DFT results

amorphous indium-zinc oxide (1:3 In:Zn), Zn atom (bonded to 4 O; 2.94 Å from the defect) at interstitial H (charge -1; as a hydroxyl; nearest metals In at 2.6 Å, Zn at 2.7 Å, In at 2.7 Å, Zn at 2.9 Å and Zn at 2.9 Å); LAK on r2SCAN geometries (remark: such values missed their lab check; a learned potential made the glass; it may ionize in a larger cell; metals trap two of the electrons, and in HSE06 such forms are almost never as stable as charge +1; includes a lasting rearrangement of the glass); C_Q(⁶⁷Zn): -20.4 MHz
alpha-alumina, Al-site La next to Al-site C, charge -2, spin 1/2, about C1 symmetry, nucleus: La with 10 O at 2.13 to 3.09 Å and 1 C at 2.78 Å, part of the defect, 2.78 Å from the atom with the most spin; PBEsol on HSE06 geometries; Voronoi atomic spin population ρ: 0.015 electrons